In3Ga4Sb3As4 [R3m], -3% biaxial strain in the (10-10) plane, other dimensions held
functional: PET-MAD-S 1.6 (machine-learned potential)
energy relative to the unstrained cell: 21.86 meV/atom
mean in-plane stress, positive in tension: -4.446 GPa

mercury zinc sulfide (Hg₃Zn₂S₅) [I-4m2, No. 119], +1% uniaxial strain along [001]
functional: Stillinger-Weber (force field)
energy relative to the unstrained cell: 0.387 meV/atom
uniaxial stress, positive in tension: 0.546 GPa

GaCuSi₂O₆ [R3, No. 146], +2% biaxial strain in the (0001) plane, other dimensions held
functional: BLYP
energy relative to the unstrained cell: 11.03 meV/atom
mean in-plane stress, positive in tension: 8.627 GPa

cadmium carbodiimide [R-3m, No. 166], +2.4% shear strain between [11-20] and [0001]
functional: MACE-MPA-0 (machine-learned potential)
energy relative to the unstrained cell: 0.423 meV/atom
shear stress: 0.409 GPa

Sn₃Hf₂S₂Se₈ [P3m1, No. 156], +4.5% biaxial strain in the (0001) plane
functional: rev-vdW-DF2
energy relative to the unstrained cell: 35.58 meV/atom
mean in-plane stress, positive in tension: 4.696 GPa

Al₃Ga₅Se₅S₃ [P3m1, No. 156], +1.5% uniaxial strain along [1-100], other dimensions held
functional: SevenNet-l3i5+D3(BJ) (machine-learned potential)
energy relative to the unstrained cell: 1.443 meV/atom
uniaxial stress, positive in tension: 1.296 GPa

sodium iron antimonide (NaFe₂Sb₂) [I4/mmm, No. 139], +0.8% uniaxial strain along [100]
functional: PET-OMat-S (machine-learned potential)
energy relative to the unstrained cell: -0.042 meV/atom
uniaxial stress, positive in tension: -0.032 GPa

H₄Hg₂N₂BrCl [Pmm2, No. 25], +2.4% biaxial strain in the (001) plane
functional: DFT (r2SCAN)
energy relative to the unstrained cell: 2.426 meV/atom
mean in-plane stress, positive in tension: 1.107 GPa

tantalum tin platinum sulfide (TaSn₂PtS₈) [P2/m, No. 10], +1% biaxial strain in the (001) plane, other dimensions held
functional: r2SCAN+rVV10
energy relative to the unstrained cell: 2.289 meV/atom
mean in-plane stress, positive in tension: 1.716 GPa

SiC₂N₄ [Pn-3m, No. 224], +1% biaxial strain in the (001) plane
functional: CHGNet 0.3.0 (machine-learned potential)
energy relative to the unstrained cell: -0.145 meV/atom
mean in-plane stress, positive in tension: -0.148 GPa

intermetallic ErZrCo₂ [Fm-3m, No. 225], +1.5% biaxial strain in the (110) plane
functional: MACE-MPA-0 (machine-learned potential)
energy relative to the unstrained cell: 3.610 meV/atom
mean in-plane stress, positive in tension: 2.185 GPa

barium titanium tin oxide (Ba₂TiSnO₆) [P4/mmm, No. 123], +1.5% uniaxial strain along [001], other dimensions held
functional: rigid-ion Morse (force field)
energy relative to the unstrained cell: 2.271 meV/atom
uniaxial stress, positive in tension: 3.518 GPa